ScO2 in C2/m, +3% uniaxial strain along [100] | HSE06 | maximum first-shell O–neighbour separation r_max: 2.163 Å | average lateral strain: -0.934 %
Rh2O3(II)-type Ga2O3, -1% biaxial strain parallel to (100) | r2SCAN | maximum first-shell O–neighbour separation r_max: 2.168 Å | out-of-plane strain ε⊥ for the (100) orientation: 1.138 %
ordered Mg0.5Zn0.5O in Cmmm, -1.5% biaxial strain parallel to (001) | r2SCAN | maximum first-shell O–neighbour separation r_max: 2.005 Å | out-of-plane strain ε⊥ for the (001) orientation: 1.555 %
YSc5WO12 in P1, -2% biaxial strain parallel to (001) | r2SCAN | maximum first-shell O–neighbour separation r_max: 2.295 Å | out-of-plane strain ε⊥ for the (001) orientation: 1.868 %
ZnTiO3 in P-1, +2% biaxial strain parallel to (001) | r2SCAN | maximum first-shell O–neighbour separation r_max: 2.247 Å | out-of-plane strain ε⊥ for the (001) orientation: -2.186 %
alpha-Bi2SeO5, -0.8% biaxial strain parallel to (100) | r2SCAN+D3(BJ) | maximum first-shell O–neighbour separation r_max: 2.435 Å | out-of-plane strain ε⊥ for the (100) orientation: 0.698 %
fergusonite YTaO4 in C2/c, under uniaxial strain of +3% in the [100] direction | HSE06 | maximum first-shell O–neighbour separation r_max: 1.919 Å | average lateral strain: -0.955 %
beta-Lu2Si2O7, at a pressure of 8 GPa | r2SCAN | maximum first-shell O–neighbour separation r_max: 1.619 Å | volumetric change: -4.739 %
In2O3 in Pbcn, +4.5% biaxial strain in the (001) plane | r2SCAN | maximum first-shell O–neighbour separation r_max: 2.402 Å | out-of-plane strain ε⊥ for the (001) orientation: -3.780 %
SO3 in P21/c, +2.25% biaxial strain parallel to (001) | r2SCAN+D3(BJ) | maximum first-shell O–neighbour separation r_max: 1.633 Å | out-of-plane strain ε⊥ for the (001) orientation: -1.223 %
PdP2O6 in Pmna, under uniaxial strain of -1.5% in the [100] direction | HSE06 | maximum first-shell O–neighbour separation r_max: 1.588 Å | average lateral strain: 0.786 %
orthorhombic LaInO3 in Pnma, -2.25% uniaxial strain along [100] | r2SCAN | maximum first-shell O–neighbour separation r_max: 2.494 Å | average lateral strain: 0.812 %